formula; space group; system; functional; remark; result
monoclinic ZrO2; P21/c; Ga on Zr's site next to La on Zr's site, charge -1, spin 1/2, about C1 symmetry, nucleus: Zr with 7 O at 2.07 to 2.22 Å, 2.18 Å from the atom with the most spin; r2SCAN on HSE06 geometries; "this charge is never the stable one; the isotropic part lacks core polarization; in a test radical the isotropic part was over 25% off the all-electron value"; Zr-91 spin-dipolar hyperfine constant A_dip (A∥ = A_iso + 2A_dip) 0.31 MHz
hydroxylated anatase TiO2(001), with 4.7 terminal OH per nm²; -; "O atom (bonded to C, and to Ti of the surface; accepting an H bond from O) of intact adsorbed acetylacetone (enol), coverage 0.78 per nm²"; r2SCAN ΔSCF on r2SCAN+rVV10 geometries; the real surface's full reconstruction is left out; "O 1s binding energy (referenced to the vacuum level of the adsorbate-free surface, calibrated to one measured line) 537.58 eV; ΔE_B(O 1s) relative to the substrate line 1.93 eV; initial-state component of the O 1s binding energy shift with respect to the substrate line 0.66 eV; final-state component of the O 1s CLS (referenced to the substrate line) 1.27 eV"
gas-phase reaction RhH2F4 + H2 → RhH3F3 + HF; -; -; ωB97X-D3(BJ); -; "second-reactant H-H bond length for the bond that reacts 0.76 Å; order of the reacting hydrogen-hydrogen bond in the second reactant from Mayer analysis 1.00"
an extra Au atom in amorphous WN; -; relaxed from the largest voids, mean over sites; r²SCAN; "this method missed its lab check; a learned potential made the glass; some hops end in hardly any well; single hops understate the barrier to diffusion"; E_m of the easiest single hop 1.70 eV
underdense amorphous InGaZnO4 of density 4.75 g/cm³; -; "O atom (of a hydroxyl; neighbours Ga at 2.04 Å (which has 5 O), In at 2.26 Å (5 O), In at 2.42 Å (6 O); H at 0.976 Å; 0.98 Å from the defect) at interstitial H (charge +1; as a hydroxyl; nearest metals Ga at 2.5 Å, In at 2.8 Å, In at 2.9 Å, In at 3.0 Å and In at 3.0 Å), 1 eV broadening, energies calibrated against the measured ZnO peak"; r2SCAN with a full core hole; "such values missed their lab check; a learned potential made the glass; includes a lasting rearrangement of the glass"; "rising-edge energy at 0.25 Mb in the O K-edge absorption spectrum 533.66 eV; center of mass of the O K-edge XAS spectrum between 528 and 548 eV 539.49 eV; oxygen K-edge absorption peak energy (1st of 2 peaks) 536.8 eV; hν at the 2nd of 2 O K-edge absorption maxima 545.1 eV"
diffusion of the Si vacancy along the coincidence interface of tetragonal MoSi2(110) with bcc Ta(110); -; surface cell ratio 3:7, misorientation 24.7°, Ta strain ε1 = 1.4%, ε2 = -3.1%; GGA-PBEsol; "the same calculation in r2SCAN missed its lab check; an idealized interface"; migration barrier in the easiest direction minus the bulk's, plus the segregation energy 0.07 eV
beta-gallia; -; gold-on-gallium substitution, charge -1, spin 1/2, on the Ga site with 6 O at a mean 2.00 Å, about C1 symmetry, nucleus: Au with 5 O at 2.09 to 2.42 Å, part of the defect and with the most spin; HSE; "transition-metal guests' couplings missed their lab check; the orbital term is left out, and may be large"; "principal component of the ¹⁹⁷Au HFC tensor with the smallest absolute value -160 MHz; intermediate-magnitude principal value of the ¹⁹⁷Au hyperfine tensor -170 MHz; largest-magnitude principal value of the ¹⁹⁷Au hyperfine tensor -245 MHz; core contribution to the ¹⁹⁷Au Fermi-contact term (A_1c) -105 MHz"
slab model of the tetragonal Hf0.5Zr0.5O2 (101) surface (P42/nmc, free-standing, 6 cation layers); -; indexed on a 3.6 × 3.6 × 5.2 Å cell, Hf and Zr in alternate planes, 1×2 cell, bare, doped with 1 Si for Hf per 90 Å² cell, dopants in the outermost cation layer at the face with the lower vacuum level before doping; one-shot HSE06 on r2SCAN+rVV10 orbitals and geometries; not checked against measurements; dissolution energy of SiO2 (α-cristobalite) with formation of monoclinic HfO2 0.645 eV per Si
the reaction SiH4* → SiH3* + H* on Si-terminated TaSi2(10-12) precovered with 7.9 Br per nm²; -; 1.53 nm² cell; rev-vdW-DF2; "this method missed its lab check on clean surfaces' barriers; the layer has a lower arrangement that the search missed; the surface itself rearranges; the layer rearranges into a higher form than its reference, and a lower one may exist; may include a further rebuilding of the surface; getting through the layer probably has a higher barrier; it binds differently on the clean surface"; change in apparent activation energy relative to the clean surface, both measured from the gas phase 1.74 eV
the reaction AlI2* + CuCl* → AlClI2* + Cu* on Al/Cu-terminated θ-CuAl2(101); -; -; r2SCAN+rVV10//rev-vdW-DF2; this method puts whole depositions too far uphill; ΔE_r (each adsorbed species calculated separately) -0.28 eV
initially bare wurtzite ZnO(10-10), after replacing 1.5 O per nm² by 2 Br each; -; reaction O(surface) + 2 HBr(g) → 2 Br(surface) + H2O(g), 1.34 nm² cell; RPBE//r2SCAN+rVV10; "not checked against measurements; a rebuilt layer, which a real surface needn't reach"; "average reaction energy from zero to this coverage -2.28 eV; average reaction energy from 0.7 per nm² to this coverage -2.47 eV"
SF6 adsorbed on the hydroxylated bixbyite In2O3 (111) surface (3.4 bridging OH nm⁻²); -; undissociated, 0.56 molecules/nm²; r2SCAN+rVV10; not checked against measurements; energy of adsorption, negative when adsorption is favorable -0.41 eV
monoclinic hafnium dioxide; P21/c, No. 14; pair made of an indium-on-hafnium substitution and an yttrium-on-hafnium substitution, charge -1, spin 1/2, about C1 symmetry, nucleus: O with 2 Hf at 2.14 to 2.18 Å, 1 In at 2.19 Å and 1 Y at 2.32 Å, 2.47 Å from the atom with the most spin; r2SCAN on HSE06 geometries; this charge is never the stable one; N↑ − N↓ in the atom's Voronoi cell 0.106 electrons
In-Ga-Zn oxide (amorphous, 5:1:6 metal atomic ratio); -; "In atom (bonded to 5 O; 3.59 Å from the defect) at an O vacancy with one H 2.7 Å away (charge -1; as H on metal; the missing O was bonded to 1 In and 3 Zn; the metals nearest to the vacant site are Zn at 1.6 Å, Zn at 1.8 Å, In at 2.0 Å, Zn at 2.2 Å and Zn at 3.1 Å)"; r²SCAN; "not checked against measurements; a learned potential made the glass; it may ionize in a larger cell; metals trap two of the electrons, and in HSE06 such forms are almost never as stable as charge +1; without the cell's charged background, about 0.2 eV higher per unit of positive charge; with the core hole its sign may differ"; "initial-state In 1s binding energy relative to the average for indium in the defect-free film 0.39 eV; initial-state In 1s core-level binding energy shift relative to the same atom in the defect-free structure 0.10 eV"
silicon-rich hydrogenated amorphous silicon nitride (SiN:H) with 13% H (modelled as Si52N56H16); -; reaction Si-Si + NH3 → Si-NH2 + H-Si of one molecule with one Si-Si bond, at one 2.37 Å bond picked for a low product, with the attacked Si bonded to 3 N and 1 Si, and the leaving Si to 3 N and 1 Si at angles of 98°, 98° and 117° to the bond, in the product; r2SCAN+rVV10; the glass is a bond-switching model; "atoms-in-molecules (AIM) charge on the Si undergoing attack 3.09 e; net Bader charge on the departing Si 2.96 e; Bader charge of the molecule-derived N -1.62 e; Bader charge on the transferred H atom -0.66 e"
gaseous CHF2Br; -; name: bromodifluoromethane; binary-encounter-Bethe (BEB) theory on Hartree-Fock orbitals with an ωB97M-V threshold; this method missed its lab check; σ_max (total electron-impact ionization) 7.41 Å²
4H-SiC; P63mc; Be on Si's site next to Mg on Si's site, in its lowest form at each charge; HSE; "the spin is unsure; not checked against measurements"; "lowest diagonal component of the elastic dipole tensor in its principal axes, for charge state -1 and a Fermi level at the valence band edge (positive if it swells the crystal) -4.2 eV; middle eigenvalue of the elastic dipole tensor, charge state -1, E_F at the valence band maximum (positive for lattice expansion) 9.8 eV; largest principal value of the elastic dipole tensor in charge state -1 with the Fermi level at the VBM (positive for lattice expansion) 18.7 eV"
In-Ga-Zn oxide (amorphous, 2:3:1 metal atomic ratio); -; "O atom (neighbours Ga at 2.01 Å (which has 4 O), Zn at 2.07 Å (4 O), In at 2.18 Å (4 O), In at 2.25 Å (6 O); 1.93 Å from the defect) at an O vacancy with one H 4.2 Å away (charge -1; as H on metal; the missing O was bonded to 2 In and 2 Ga; the metals nearest to the vacant site are In at 1.6 Å, Zn at 1.8 Å, Ga at 1.9 Å, Ga at 3.1 Å and Ga at 3.6 Å)"; LAK ΔSCF on r2SCAN geometries; "not checked against measurements; a learned potential made the glass; it may ionize in a larger cell; metals trap two of the electrons, and in HSE06 such forms are almost never as stable as charge +1; without the cell's charged background, about 0.2 eV higher per unit of positive charge"; core-electron binding energy shift ΔCEBE of O 1s from the O mean in the defect-free film -1.15 eV
β-Si3N4(0001) with 6.0 F and 6.0 NH per nm²; -; "C atom (bonded to 3 H and Al; one of 2 alike) of intact adsorbed AlMe2Cl, 0.67 nm⁻² coverage"; r2SCAN ΔSCF on r2SCAN+rVV10 geometries; not checked against measurements; "C 1s core-level shift (CLS) referenced to C coordinated by 3 H and Al in the free AlMe2Cl molecule -1.42 eV; initial-state contribution to the C 1s core-level shift relative to C bonded to 3 H and Al in gaseous AlMe2Cl -0.62 eV; ΔE_FS for C 1s relative to C bonded to 3 H and Al in gaseous AlMe2Cl -0.80 eV"
α-cristobalite SiO2(101) slab bearing 4.9 single silanols (≡Si-OH) per square nanometer of surface; -; gain peak (mostly the antisymmetric C-H stretch of CH3 bonded to C) in the infrared difference spectrum (after less before, reacting groups only, field normal to the surface, 20 cm-1 line width) of the step O-MoCl4* + AlEt3 → O-MoEtCl3* + AlEt2Cl (earlier: MoCl5 binds at O-H and loses Cl as HCl), computational cell 1.6 nm² in area; r2SCAN+rVV10; "such values missed their lab check in r2SCAN+rVV10; the product may have lower forms"; vibrational frequency in the harmonic approximation 3083 cm⁻¹
zero-bias junction of w-ZnO(0001) with Ta-terminated TaC(111) on both sides; -; monodomain film 8 cation layers thick, rock-salt-type TaC strained into registry with it; PBEsol on r2SCAN+rVV10 geometries; "the same calculation in HSE06 missed its lab check; an interface reacted; sensitive to the k-mesh; carriers spilled into the film in r2SCAN+rVV10, so barriers and fields reflect a pinned band edge, not the interface"; "φ_Bn at the interface where P points from the electrode into the film -1.02 eV; φ_Bn at the interface where P points from the film into the electrode -0.30 eV; depth of the valence-band maximum below the electrode Fermi level (P away from the interface) 1.72 eV; Φ_p (P pointing toward the interface) 1.00 eV"
PtMg3; P63cm, No. 185; structure optimized with r2SCAN; LAK; -; Fermi velocity averaged over the Fermi surface 6.73 ×10⁵ m/s
amorphous Al2SiO5; -; reaction Al-O + H2 → Al-H + H-O of one molecule with one Al-O bond, at one 1.76 Å bond picked as typical, with the attacked Al bonded to 4 O, and the leaving O to 3 Al at angles of 114° and 128° to the bond; rev-vdW-DF2 on r2SCAN+rVV10 geometries; "the same calculation in r2SCAN+rVV10 missed its lab check on reaction energies; a learned potential made the glass; the search is unsure in glasses with a metal; the attacked bond doesn't fully break"; E(product) − E(empty glass) − E(free molecule) 2.04 eV
Ru(0001)-(2×2) with 0.25 ML of O in hcp sites; -; "C atom (bonded to 2 H, C and Zn; C-C 1.52 Å, C-Zn 1.95 Å) of intact adsorbed ZnEt2, 0.57 nm⁻² coverage"; r2SCAN ΔSCF on r2SCAN+rVV10 geometries; "its lab check passed, but had no case like this; at best metastable, as a reacted form is lower"; C 1s binding energy (referenced to the Fermi level, calibrated to one measured line) 283.19 eV
first intermediate along the aqueous acid-hydrolysis pathway, with H3O⁺, for the Si-N bond of SiF3-N(CH3)SiH3 (SiCN cluster); -; "3 further explicit waters, etchant at 1 mol/L, associative path; at this point: adduct"; B3LYP-D4/C-PCM; -; "length of the Si–N bond to the leaving group 1.737 Å; Si-O bond length (entering group) 1.963 Å; angle between the newly formed bond and the leaving-group bond 86 °"
glassy TiSi2O6; -; one CO2 molecule, at one cell's bottleneck, in a ring of 2 Ti, 4 Si and 6 O atoms, centred 2.3 Å from the nearest atom of the undisturbed glass, closest contact C to O 2.51 Å; transition-state theory on r2SCAN+rVV10; "not checked against measurements; a learned potential made the glass; bonds of the glass change; may hold only below about 10^3 Pa; for the intact gas, which may also react with the glass; uncertain by an order of magnitude or more; a real film may be far more permeable"; log10 of that cell's dilute-gas permeability in mol/(m s Pa) at 25 °C -28.5
wz-ZnO with Ti and compensating vacancies on 4.17% and 4.17% of the cation lattice sites, respectively; -; stress-free, single Zn44Ti2O48 special quasirandom structure, lowest-barrier path found without constraints for polarization reversal in 48 formula units; HSE06 on r2SCAN+rVV10 geometries; -; calculated VBM–CBM gap (at the transition state) 2.6 eV
diffusion of the interstitial Al along the Σ5 (210)[001] symmetric tilt grain boundary in rock-salt TiN; -; -; RPBE; not checked against measurements; migration energy along [001] 0.42 eV
ligand-exchange pathway from SiH3F + BH3 to SiH4 + BH2F in the gas phase; -; -; PBE0-D3(BJ)//ωB97X-D3(BJ); not checked against measurements; enthalpy of reaction at 298 K -31.6 kJ mol⁻¹
rhombohedral perovskite lanthanum aluminum oxide; -; aluminum-site vacancy, total spin moment of 1 μB in the -2 charge state and 0 μB in the -3 charge state; DD-r2SCAN; one charge is never the lowest (negative U); "generalised configuration coordinate offset ΔQ between the -2 and -3 charge states 3.50 amu^½ Å; maximum atomic displacement between charge states -2 and -3 0.21 Å"
C-for-O substitution in amorphous HfO2 and amorphous SiO2 sandwiched between TiN(001) electrodes with 1.7 extra O per nm²; -; 10.6 Å from the electrode's outer plane at interface 1 (with the amorphous HfO2) and 1.6 Å from the boundary between the oxides, in the amorphous HfO2, at a site bonded to 3 Hf, 8.6×10¹³ per cm²; HSE; "one site in one model; includes a wider rearrangement of the stack; a lone defect's would differ; not checked against measurements"; formation energy at the electrode Fermi level, referenced to graphite and molecular O2 5.23 eV
single nitrogen vacancy near the interface of fully strained Al0.25Ga0.75N on (0001)-oriented GaN; -; 1.0 Å into the Al0.25Ga0.75N from interface 1, the Ga face, (0001), of GaN against Al0.25Ga0.75N; HSE; "one site in one model; shallow levels aren't counted"; "equilibrium trap charge state with the Fermi level at E_v of GaN 3 e; charge state with the lowest formation energy for E_F at the CBM of GaN -1 e"